Simulation summary

* monoclinic CuO6V2 (#5): r2SCAN+U lead of the best altermagnetic order over the best other -1.8 meV per magnetic atom
* tetragonal Fe4GaMnO24Sc2Y8 (#80): r²SCAN lead of the best altermagnetic order over the best other -1.6 meV per magnetic atom
* Ba2Fe2O5 (P1): r²SCAN lead of the best altermagnetic order over the best other -63.5 meV per magnetic atom
* monoclinic CaMnO5Si (#15): r²SCAN lead of the best altermagnetic order over the best other -4.8 meV per magnetic atom
* FeTi2O6 (P42/mnm): r2SCAN+U lead of the best altermagnetic order over the best other -26.8 meV per magnetic atom
* monoclinic O6TaV2 (#7): r2SCAN+U lead of the best altermagnetic order over the best other -6.3 meV per magnetic atom
* tetragonal BaCrH7Ru (#131): r²SCAN lead of the best altermagnetic order over the best other -29.8 meV per magnetic atom
* monoclinic AlFeO5V (#15): r2SCAN+U lead of the best altermagnetic order over the best other -2.3 meV per magnetic atom
* rhombohedral CuMoO3 (#167): r2SCAN+U lead of the best altermagnetic order over the best other -172.2 meV per magnetic atom
* monoclinic F6FeMn (#14): r2SCAN+U lead of the best altermagnetic order over the best other -11.1 meV per magnetic atom
* monoclinic NiO4Te (#14): r2SCAN+U lead of the best altermagnetic order over the best other -4.8 meV per magnetic atom
* monoclinic Fe2MnNa2O12P3 (#15): r2SCAN+U lead of the best altermagnetic order over the best other -1.2 meV per magnetic atom